Within PET-OMAD-S (machine-learned potential), Ge2SiN4 (space group Cc) (+1.5% biaxial strain in the (001) plane) is found to have an energy relative to the unstrained cell of 6.411 meV/atom and a mean in-plane stress, positive in tension of 6.174 GPa.

An isolated sheet of molybdenum diselenide (isotropic in-plane strain of +2%) was studied in revPBE, where its energy relative to the unstrained cell equals 9.523 meV/atom and its mean in-plane stress, positive in tension equals 2.401 N/m.

intermetallic Hf₂Ni₂Al (space group P4/mbm) (under biaxial strain of +0.8% in the (001) plane) was studied in PET-MAD-S 1.6 (machine-learned potential), where its energy relative to the unstrained cell equals 1.366 meV/atom and its mean in-plane stress, positive in tension equals 1.710 GPa.

ordered HgSe₀.₅Te₀.₅ (space group P4̄m2) (-4.5% [001] uniaxial strain) was studied in PBE, where its energy relative to the unstrained cell equals 3.980 meV/atom and its uniaxial stress, positive in tension equals -0.797 GPa.

ordered AlP₀.₅Sb₀.₅ (space group P4̄m2) (-1.2% [100] uniaxial strain) was studied in PET-OMat-S (machine-learned potential), where its energy relative to the unstrained cell equals 1.011 meV/atom and its uniaxial stress, positive in tension equals -1.103 GPa.

Within MACE-MPA-0 (machine-learned potential), GST-225 (space group Cm) (under biaxial strain of -3% in the (001) plane) is found to have an energy relative to the unstrained cell of 13.24 meV/atom and a mean in-plane stress, positive in tension of -2.244 GPa.

Si₂CGe (space group R3m) (-3% [0001] uniaxial strain) was studied in PET-OMat-S (machine-learned potential), where its energy relative to the unstrained cell equals 8.090 meV/atom and its uniaxial stress, positive in tension equals -5.771 GPa.

Within r²SCAN, NiAs-type AuSn (+3% biaxial (101̄0) strain at constant perpendicular cell length) (remark: doubtful) is found to have an energy relative to the unstrained cell of 21.92 meV/atom.

intermetallic PtNiAl₂ (space group Pmn2₁) (under biaxial strain of -2% in the (100) plane) was studied in SevenNet-0 (machine-learned potential), where its energy relative to the unstrained cell equals 5.573 meV/atom and its mean in-plane stress, positive in tension equals -3.274 GPa.

Within PET-OMat-S (machine-learned potential), In₂GaP₃ (indium gallium phosphide) (space group P3m1) (+1.5% strain along the [0001] axis, no transverse cell relaxation) is found to have an energy relative to the unstrained cell of 2.121 meV/atom and a uniaxial stress, positive in tension of 1.853 GPa.

Within PET-MAD-S 1.6 (machine-learned potential), ZrGeO4 (space group I41/a) (-1.2% biaxial strain in the (110) plane) is found to have an energy relative to the unstrained cell of 3.351 meV/atom and a mean in-plane stress, positive in tension of -4.326 GPa.

TaNbW2 (space group P2/m) (-3% uniaxial strain along [100], other dimensions held) was studied in PET-MAD-S 1.6 (machine-learned potential), where its energy relative to the unstrained cell equals 14.68 meV/atom and its uniaxial stress, positive in tension equals -9.682 GPa.